crystal, theory, remark, enthalpy of reaction at 298 K [kJ mol⁻¹]
gas-phase reaction SnCl3(NHMe) → SnHCl3 + HN=CH2, r²SCAN-D4//PBE0-D3(BJ), not checked against measurements, 117.6
gas-phase reaction AlCl3 + H2S → AlCl2(SH) + HCl, ωB97M(2)//PBE0-D3(BJ), not checked against measurements, 40.4
gas-phase reaction AlFI2 → AlFI + I, RPBE//PBE0-D3(BJ), not checked against measurements, 287.2
the gas-phase reaction Al(CH3CH(CH3)O)(C2H5)2 → AlH(CH3CH(CH3)O)(C2H5) + C2H4, rev-vdW-DF2//PBE0-D3(BJ), the same calculation in ωB97M-V missed its lab check, 112.2